Calculations on Rb3VTe4 [#217] (at the lattice parameters of K3VTe4) with HSE03 yield a computed band gap of 1.27 eV.